DFT results

Compound & Space group & System & Method & Remark & Result \\
\hline
MgAg$_{6}$Zn$_{6}$ & Immm & - & r2SCAN meta-GGA & - & net spin moment 0.00 Bohr magnetons per atom \\
TiTa6Re5 & P4/mmm & - & r2SCAN+rVV10 & - & calculated E$_{gap}$ 0.00 eV \\
CuAlTe2 & I-42d & Hg on Al's site & the study of a defect (r2SCAN, against HSE06's band edges) & - & defect formation energy (DFE) with E$_{F}$ at the center of the band gap, under defect-favoring growth conditions -0.30 eV \\
Ti$_{27}$BN$_{27}$ & R3m & without spin polarization & r2SCAN meta-GGA & - & ΔE$_{f}$ -1.82 eV per atom \\
KTaWO$_{6}$ & R3m & - & r2SCAN meta-GGA & - & ΔE$_{f}$ -2.63 eV per atom \\
Ti$_{2}$Ge$_{3}$Si & Pmma & - & r2SCAN meta-GGA & - & ΔE$_{f}$ -0.43 eV per atom \\
In8As7P & F-43m & (110) surface & r2SCAN+rVV10 & - & semilocal EA 4.72 eV; depth of the valence band maximum below the vacuum level in semilocal DFT 5.10 eV \\
Zr$_{4}$Os$_{2}$N(100) slab & Fd$\bar{3}$m & - & r2SCAN meta-GGA & - & E$_{vac}$ − E$_{F}$ 3.29 eV \\
Cd$_{2}$Zn$_{2}$TeSe$_{3}$ & C2 & - & G0W0 with spin-orbit coupling & - & calculated E$_{gap}$ 1.84 eV \\
W$_{7}$Mo$_{24}$Fe & Fm$\bar{3}$m & - & r2SCAN meta-GGA & - & net spin moment 0.10 Bohr magnetons per atom \\
Ni$_{2}$B & I4/mcm & temperature: 1600 & PET-MAD & - & difference between the highest and lowest coefficients of linear thermal expansion along the lattice axes over 300–1600 K, from molecular dynamics with a universal machine-learning interatomic potential 6.8 ×10⁻⁶ K⁻¹ \\
Ru$_{63}$Rh & Fmm2 & - & r2SCAN meta-GGA & - & B$_{0}$ 339 GPa \\
MgSeO$_{3}$ & Pnma & - & r2SCAN meta-GGA & - & density 4.44 g/cm3; E$_{hull}$ (compound itself excluded from the hull) 37 meV atom⁻¹; E$_{coh}$ 4.30 eV per atom \\
KClO2 & Cmcm & - & r2SCAN meta-GGA & - & net spin moment 0.00 Bohr magnetons per atom \\
Cd$_{8}$Be$_{8}$O$_{15}$Se & C2 & - & r2SCANh & - & bandgap calculated with spin–orbit coupling (SOC) 1.90 eV; density 6.19 g/cm3; E$_{hull}$ (compound itself excluded from the hull) 206 meV atom⁻¹ \\
double perovskite Sr$_{2}$SmSbO$_{6}$ & - & - & r2SCAN meta-GGA & 4f moments left out & net spin moment 0.00 Bohr magnetons per atom \\